Relaxed structures from a DFT study of O on C's site at the C core of the 90° Shockley partial in SiC (F-43m)

They can include metastable forms and reference structures, such as a clean host or a free molecule. Learned potentials proposed many of the starting structures, and made any amorphous part.

The defect in the dipole's cell (C287OSi288), relaxed in r2SCAN:
576
Lattice="15.0888 -15.1411 0.0158 16.9147 15.1411 -0.0209 0 0 12.3218" pbc="T T T"
C 8.44 -7.892 0.009
C 19.137 -7.868 0.008
Si 15.608 -7.254 0.008
Si 20.906 -7.251 0.008
C 15.647 -5.364 0.011
C 20.928 -5.381 0.019
Si 22.697 -4.788 0.037
Si 6.602 -4.697 0.006
Si 12.091 -4.718 0.003
Si 17.435 -4.731 0.012
C 6.526 -2.805 0.002
C 12.196 -2.825 0.004
C 17.539 -2.844 0.015
Si 2.875 -2.195 0.003
Si 14.036 -2.198 0.01
Si 19.335 -2.21 0.014
C 2.614 -0.308 0.024
C 14.293 -0.315 0.012
C 19.566 -0.326 0.009
Si 16.092 0.322 0.006
Si 6.05 0.362 0.014
C 16.275 2.211 0.009
C 21.648 2.168 0.016
C 11.07 2.346 -0.003
Si 18.076 2.843 0.01
Si 12.823 2.897 0.006
C 18.151 4.735 0.007
C 23.544 4.659 0.015
C 12.867 4.764 0.008
Si 25.344 5.316 -0.006
Si 14.63 5.377 0.005
Si 19.947 5.357 0.009
C 9.339 7.246 -0.002
C 14.637 7.254 0.002
C 19.966 7.255 0
Si 11.102 7.857 0.012
Si 16.401 7.888 -0.004
Si 21.757 7.884 0
C 11.079 9.726 0.03
C 16.364 9.774 -0.014
C 21.733 9.787 -0.011
Si 12.828 10.357 -0.009
Si 18.129 10.41 -0.016
C 22.754 -2.918 0.06
Si 10.915 0.5 0.143
Si 23.507 2.722 0.051
Si 24.503 -2.332 0.17
C 25.002 -0.522 0.596
Si 8.813 0.505 1.168
C 26.556 -0.499 1.287
C 9.411 -2.733 1.449
C 13.047 -12.937 1.528
Si 14.81 -12.296 1.539
C 14.736 -10.407 1.543
C 20.03 -10.366 1.531
Si 11.127 -9.807 1.543
Si 16.504 -9.771 1.545
C 11.129 -7.89 1.542
C 16.491 -7.885 1.547
C 21.776 -7.883 1.543
Si 12.929 -7.255 1.546
Si 18.261 -7.25 1.549
C 12.967 -5.354 1.549
C 7.551 -5.3 1.542
Si 9.369 -4.663 1.506
C 3.826 -2.814 1.547
Si 26.961 -2.33 1.532
Si 11.34 -2.153 1.531
C 22.127 -0.383 1.544
Si 18.723 0.317 1.543
Si 30.166 0.311 1.485
C 3.259 2.229 1.528
C 13.646 2.218 1.548
C 8.447 2.319 1.468
Si 26.257 2.722 1.533
Si 4.981 2.904 1.515
Si 10.199 2.947 1.528
C 15.495 4.736 1.547
C 26.238 4.662 1.529
C 10.219 4.796 1.541
Si 6.696 5.402 1.511
Si 11.988 5.38 1.544
Si 17.274 5.369 1.546
C 11.988 7.244 1.549
C 22.668 7.246 1.541
C 17.291 7.26 1.539
Si 13.749 7.871 1.541
Si 19.071 7.892 1.538
C 13.715 9.748 1.534
C 19.042 9.788 1.528
Si 15.464 10.395 1.524
Si 20.822 10.43 1.528
C 15.372 12.28 1.505
Si 17.109 12.931 1.509
C 16.883 14.822 1.502
Si 23.546 -7.297 1.555
Si 7.545 -7.236 1.551
C 23.545 -5.452 1.566
C 18.292 -5.369 1.553
Si 20.066 -4.751 1.557
Si 25.293 -4.846 1.617
Si 14.773 -4.73 1.552
C 20.144 -2.869 1.56
C 14.878 -2.838 1.558
Si 21.914 -2.272 1.576
Si 16.694 -2.203 1.555
Si 5.611 -2.145 1.563
C 5.336 -0.257 1.61
C 11.757 -0.3 1.595
C 16.912 -0.316 1.556
Si 3.48 0.344 1.557
Si 13.501 0.327 1.569
C 24.368 2.096 1.639
C 18.944 2.206 1.554
Si 15.424 2.849 1.551
Si 20.776 2.817 1.559
C 20.839 4.718 1.553
Si 22.651 5.32 1.559
C 25.269 -3.009 1.697
Si 23.883 0.222 1.858
C 9.091 -0.277 2.896
Si 27.409 0.264 2.919
Si 8.602 -2.105 3.022
C 29.284 -0.338 2.985
C 27.242 2.162 3.04
Si 29.031 2.818 3.043
Si 7.576 2.947 3.016
C 7.578 4.801 3.046
Si 14.47 12.916 3.034
C 15.712 -12.927 3.078
Si 17.463 -12.286 3.087
C 12.049 -10.423 3.079
C 17.394 -10.402 3.085
Si 13.833 -9.783 3.082
Si 19.148 -9.76 3.082
C 8.442 -7.886 3.09
C 13.824 -7.888 3.085
C 19.132 -7.888 3.087
Si 15.608 -7.256 3.087
Si 20.895 -7.274 3.086
Si 10.237 -7.232 3.079
C 15.647 -5.366 3.09
C 20.904 -5.417 3.094
C 10.258 -5.304 3.069
Si 22.67 -4.849 3.098
Si 12.083 -4.705 3.089
Si 17.432 -4.734 3.092
Si 6.654 -4.639 3.088
C 22.676 -3.024 3.101
C 27.856 -2.907 3.074
C 12.166 -2.806 3.102
C 17.534 -2.847 3.096
C 6.647 -2.67 3.088
Si 2.868 -2.198 3.079
Si 14.025 -2.191 3.101
Si 19.323 -2.22 3.097
C 2.622 -0.307 3.079
C 14.29 -0.308 3.128
C 19.534 -0.332 3.092
Si 0.821 0.323 3.056
Si 10.864 0.346 3.097
Si 16.095 0.324 3.111
Si 21.328 0.27 3.064
C 11.013 2.237 3.065
C 16.279 2.213 3.095
C 21.65 2.161 3.115
C 5.821 2.352 3.067
Si 18.079 2.845 3.094
Si 12.789 2.853 3.083
C 12.846 4.734 3.085
C 18.156 4.739 3.088
C 23.544 4.679 3.121
Si 25.35 5.326 3.076
Si 9.342 5.397 3.078
Si 14.618 5.361 3.085
Si 19.953 5.364 3.09
C 9.339 7.249 3.086
C 14.63 7.243 3.08
C 19.976 7.268 3.08
Si 11.11 7.84 3.097
Si 16.397 7.882 3.077
Si 21.772 7.902 3.079
C 11.098 9.69 3.115
C 16.362 9.77 3.066
C 21.764 9.827 3.069
Si 12.831 10.354 3.078
Si 18.125 10.407 3.065
C 18.027 12.296 3.052
Si 24.358 -2.355 3.244
Si 6.013 0.501 3.213
Si 23.527 2.755 3.172
C 23.847 -0.522 3.709
Si 8.105 0.511 4.252
C 22.317 -0.5 4.438
C 26.761 -0.384 4.495
Si 30.158 0.309 4.548
C 13.038 -12.939 4.606
Si 14.808 -12.3 4.617
C 14.734 -10.409 4.623
C 20.028 -10.363 4.632
Si 11.151 -9.781 4.62
Si 16.504 -9.773 4.626
C 11.142 -7.873 4.619
C 16.49 -7.886 4.628
C 21.778 -7.879 4.626
Si 18.26 -7.253 4.627
Si 23.548 -7.285 4.641
Si 7.545 -7.234 4.631
Si 12.937 -7.248 4.624
C 12.975 -5.352 4.625
C 18.29 -5.374 4.632
C 23.548 -5.43 4.648
C 7.551 -5.302 4.628
Si 20.063 -4.764 4.632
Si 9.366 -4.664 4.622
Si 14.779 -4.729 4.631
C 20.141 -2.889 4.637
C 3.808 -2.832 4.616
C 14.89 -2.84 4.635
C 9.404 -2.735 4.62
Si 21.912 -2.327 4.622
Si 26.973 -2.276 4.598
Si 16.703 -2.203 4.638
Si 5.576 -2.145 4.624
C 16.942 -0.317 4.645
Si 3.416 0.335 4.64
Si 18.746 0.317 4.637
C 3.251 2.229 4.617
C 13.633 2.222 4.63
C 18.947 2.208 4.637
C 8.436 2.321 4.552
Si 15.42 2.847 4.631
Si 20.772 2.822 4.637
Si 26.342 2.807 4.616
Si 4.976 2.91 4.619
Si 10.192 2.901 4.603
C 15.491 4.736 4.628
C 20.838 4.722 4.634
C 26.28 4.71 4.61
C 10.214 4.767 4.614
Si 22.646 5.338 4.643
Si 6.698 5.401 4.597
Si 11.984 5.366 4.627
Si 17.272 5.367 4.627
C 11.99 7.229 4.633
C 17.288 7.257 4.619
C 22.665 7.256 4.625
Si 13.75 7.863 4.621
Si 19.069 7.889 4.619
C 13.722 9.737 4.612
C 19.037 9.782 4.607
Si 15.466 10.395 4.603
Si 20.816 10.421 4.607
C 15.376 12.285 4.582
Si 17.114 12.932 4.588
C 16.891 14.824 4.57
Si 25.309 -4.839 4.665
C 25.294 -2.99 4.7
Si 11.297 -2.154 4.657
C 5.162 -0.283 4.679
C 11.574 -0.269 4.703
Si 13.435 0.34 4.662
C 24.563 2.136 4.718
Si 25.02 0.252 4.879
C 7.824 -0.284 5.962
Si 27.583 0.261 6.038
C 10.274 -5.329 6.15
C 27.862 -2.924 6.134
Si 8.32 -2.138 6.093
C 19.658 -0.335 6.137
C 29.371 -0.341 6.104
Si 21.533 0.265 6.093
C 27.272 2.155 6.141
C 5.872 2.258 6.144
Si 29.047 2.829 6.139
Si 7.586 2.936 6.105
C 7.577 4.792 6.132
C 16.364 9.776 6.148
Si 12.836 10.348 6.148
Si 18.128 10.411 6.146
C 18.031 12.3 6.136
Si 14.482 12.906 6.121
C 15.707 -12.926 6.162
Si 17.456 -12.284 6.168
C 12.055 -10.415 6.162
C 17.394 -10.396 6.167
Si 13.838 -9.777 6.165
Si 19.148 -9.74 6.164
C 8.444 -7.884 6.171
C 13.826 -7.882 6.166
C 19.139 -7.866 6.168
Si 15.612 -7.252 6.169
Si 10.243 -7.241 6.16
Si 20.908 -7.25 6.167
C 15.651 -5.361 6.173
C 20.933 -5.376 6.175
Si 22.704 -4.783 6.186
Si 6.602 -4.696 6.168
Si 12.094 -4.715 6.165
Si 17.44 -4.73 6.174
C 22.765 -2.897 6.189
C 6.525 -2.804 6.163
C 12.199 -2.823 6.167
C 17.551 -2.841 6.178
Si 2.875 -2.195 6.165
Si 14.04 -2.196 6.175
Si 19.351 -2.217 6.174
C 2.613 -0.308 6.187
C 14.3 -0.313 6.179
Si 0.807 0.322 6.156
Si 16.103 0.324 6.176
Si 6.048 0.362 6.176
C 16.278 2.213 6.173
C 21.693 2.16 6.153
C 11.069 2.347 6.159
Si 18.08 2.843 6.174
Si 23.546 2.75 6.205
Si 12.822 2.898 6.169
C 18.152 4.735 6.17
C 23.553 4.675 6.182
C 12.866 4.764 6.171
Si 25.354 5.329 6.155
Si 9.343 5.388 6.153
Si 14.628 5.378 6.168
Si 19.949 5.356 6.171
C 9.34 7.245 6.164
C 14.636 7.256 6.164
C 19.966 7.254 6.162
Si 11.109 7.842 6.173
Si 16.4 7.889 6.159
Si 21.756 7.887 6.162
C 11.093 9.7 6.186
C 21.732 9.789 6.151
Si 24.542 -2.343 6.271
Si 10.913 0.501 6.306
C 25.101 -0.53 6.63
Si 8.812 0.506 7.33
C 26.61 -0.505 7.415
C 9.411 -2.733 7.611
C 8.446 2.32 7.63
C 13.049 -12.937 7.695
Si 14.812 -12.295 7.703
C 14.738 -10.405 7.705
C 20.031 -10.362 7.693
Si 11.133 -9.806 7.704
Si 16.507 -9.768 7.707
C 11.132 -7.888 7.703
C 16.496 -7.881 7.709
C 21.777 -7.873 7.705
Si 12.932 -7.253 7.708
Si 23.545 -7.284 7.718
Si 7.546 -7.234 7.714
Si 18.267 -7.243 7.71
C 12.971 -5.352 7.711
C 18.304 -5.361 7.713
C 23.546 -5.429 7.728
C 7.551 -5.3 7.704
Si 9.369 -4.662 7.668
Si 14.779 -4.727 7.714
Si 20.079 -4.739 7.716
C 20.176 -2.854 7.719
C 3.825 -2.813 7.71
C 14.89 -2.834 7.72
Si 26.993 -2.335 7.673
Si 11.341 -2.151 7.692
Si 16.713 -2.2 7.719
Si 21.953 -2.249 7.726
Si 5.61 -2.144 7.725
C 22.241 -0.363 7.712
C 16.961 -0.315 7.712
Si 3.478 0.345 7.72
Si 13.501 0.329 7.73
Si 18.801 0.312 7.704
Si 30.166 0.31 7.66
C 3.259 2.231 7.69
C 13.646 2.221 7.71
C 18.966 2.201 7.708
Si 26.281 2.722 7.691
Si 20.796 2.802 7.714
Si 4.981 2.907 7.677
Si 10.198 2.948 7.691
Si 15.424 2.851 7.713
C 15.494 4.738 7.708
C 20.847 4.708 7.708
C 26.245 4.66 7.687
C 10.218 4.797 7.704
Si 22.653 5.325 7.72
Si 6.696 5.408 7.673
Si 11.988 5.381 7.709
Si 17.274 5.369 7.707
C 11.989 7.244 7.717
C 22.668 7.249 7.703
C 17.29 7.261 7.7
Si 13.748 7.873 7.705
Si 19.071 7.892 7.699
C 13.715 9.75 7.699
C 19.041 9.788 7.69
Si 15.464 10.396 7.688
Si 20.822 10.43 7.69
C 15.372 12.281 7.671
Si 17.11 12.931 7.674
C 16.882 14.822 7.671
Si 25.308 -4.861 7.755
C 25.302 -3.027 7.801
C 5.335 -0.256 7.772
C 11.757 -0.299 7.757
Si 24.017 0.212 7.85
C 24.395 2.077 7.797
C 9.091 -0.277 9.056
Si 27.371 0.248 9.114
C 15.713 -12.925 9.242
Si 17.464 -12.283 9.249
C 12.046 -10.429 9.242
C 17.397 -10.397 9.247
Si 13.832 -9.784 9.244
Si 19.153 -9.752 9.244
C 13.825 -7.888 9.246
C 19.14 -7.875 9.249
Si 15.611 -7.254 9.249
Si 20.905 -7.253 9.248
Si 10.236 -7.236 9.24
C 10.259 -5.306 9.23
Si 12.083 -4.705 9.249
Si 6.654 -4.639 9.25
C 27.846 -2.9 9.244
C 6.647 -2.67 9.249
Si 2.867 -2.197 9.243
Si 8.602 -2.105 9.182
C 2.621 -0.306 9.243
C 29.262 -0.338 9.16
Si 0.818 0.324 9.223
C 27.236 2.149 9.205
C 11.013 2.238 9.226
C 16.285 2.213 9.249
C 5.821 2.354 9.228
Si 18.086 2.842 9.249
Si 29.026 2.812 9.209
Si 12.788 2.855 9.244
Si 7.577 2.951 9.178
C 12.846 4.736 9.248
C 18.158 4.736 9.245
C 7.579 4.806 9.207
Si 25.35 5.317 9.237
Si 9.342 5.403 9.238
Si 14.618 5.363 9.247
Si 19.955 5.359 9.246
C 14.629 7.245 9.244
C 9.338 7.259 9.247
C 19.977 7.265 9.238
Si 16.396 7.883 9.239
Si 21.772 7.902 9.24
C 16.36 9.771 9.229
C 21.764 9.827 9.23
Si 12.829 10.361 9.244
Si 18.125 10.408 9.227
C 18.025 12.297 9.216
Si 14.465 12.917 9.203
C 8.443 -7.892 9.25
C 15.654 -5.363 9.251
C 20.923 -5.384 9.257
Si 22.686 -4.796 9.266
Si 17.444 -4.727 9.255
C 22.729 -2.93 9.273
C 12.168 -2.806 9.261
C 17.558 -2.84 9.258
Si 24.455 -2.381 9.305
Si 14.03 -2.191 9.26
Si 19.36 -2.21 9.268
O 24.492 -0.629 9.296
C 14.299 -0.307 9.281
C 19.615 -0.327 9.264
Si 10.864 0.347 9.257
Si 16.11 0.325 9.261
Si 21.46 0.274 9.311
C 21.663 2.169 9.278
Si 23.514 2.747 9.322
C 23.547 4.67 9.274
Si 11.108 7.85 9.262
C 11.091 9.706 9.281
Si 6.013 0.503 9.374
Si 8.105 0.512 10.412
C 26.659 -0.38 10.699
Si 30.139 0.308 10.719
C 8.437 2.323 10.712
C 15.368 12.286 10.749
C 16.881 14.825 10.735
C 13.032 -12.94 10.771
Si 14.804 -12.301 10.78
C 14.733 -10.409 10.785
C 20.03 -10.359 10.793
Si 11.137 -9.798 10.783
Si 16.504 -9.771 10.787
C 11.135 -7.885 10.779
C 16.493 -7.883 10.789
C 21.78 -7.872 10.787
Si 12.933 -7.254 10.784
Si 23.547 -7.273 10.801
Si 7.544 -7.238 10.791
Si 18.265 -7.245 10.789
C 12.973 -5.356 10.784
C 18.301 -5.364 10.795
C 23.544 -5.414 10.811
C 7.55 -5.305 10.789
Si 25.294 -4.809 10.831
Si 9.366 -4.666 10.782
Si 14.779 -4.73 10.79
Si 20.078 -4.74 10.801
C 20.179 -2.865 10.809
C 3.808 -2.832 10.777
C 14.89 -2.841 10.793
C 9.404 -2.737 10.78
Si 26.961 -2.253 10.777
Si 11.297 -2.155 10.816
Si 16.706 -2.202 10.794
Si 21.967 -2.237 10.836
Si 5.576 -2.145 10.785
C 22.296 -0.409 10.845
C 5.163 -0.282 10.839
C 16.942 -0.317 10.794
Si 3.418 0.336 10.801
Si 13.437 0.339 10.816
Si 18.748 0.315 10.793
C 24.497 2.064 10.844
C 3.253 2.231 10.779
C 13.635 2.221 10.788
C 18.945 2.207 10.793
Si 15.422 2.846 10.787
Si 20.768 2.823 10.804
Si 26.309 2.758 10.773
Si 4.978 2.913 10.78
Si 10.193 2.902 10.763
C 15.493 4.734 10.786
C 20.836 4.723 10.792
C 26.26 4.679 10.771
C 10.215 4.769 10.773
Si 22.646 5.331 10.801
Si 6.699 5.406 10.757
Si 11.983 5.371 10.789
Si 17.274 5.365 10.785
C 11.987 7.238 10.796
C 17.289 7.256 10.779
C 22.665 7.251 10.783
Si 13.748 7.867 10.784
Si 19.07 7.887 10.778
C 13.717 9.742 10.777
C 19.038 9.78 10.767
Si 15.463 10.397 10.767
Si 20.816 10.421 10.768
Si 17.108 12.933 10.752
C 25.261 -2.93 10.861
C 11.575 -0.27 10.86
Si 24.753 0.157 11.047
C 7.825 -0.284 12.122
Si 27.516 0.262 12.21
C 15.707 -12.926 12.322
Si 17.456 -12.284 12.328
C 12.048 -10.42 12.323
C 17.394 -10.397 12.328
Si 13.832 -9.781 12.326
Si 19.147 -9.741 12.325
C 13.822 -7.885 12.327
Si 10.239 -7.247 12.32
C 10.272 -5.333 12.31
C 27.842 -2.917 12.308
Si 8.321 -2.138 12.253
C 29.332 -0.339 12.267
Si 0.808 0.322 12.314
Si 21.412 0.271 12.307
C 27.249 2.154 12.307
C 5.873 2.258 12.304
Si 29.03 2.824 12.3
Si 7.587 2.936 12.264
C 7.578 4.793 12.291
Si 9.343 5.39 12.311
C 18.031 12.299 12.295
Si 14.465 12.91 12.287
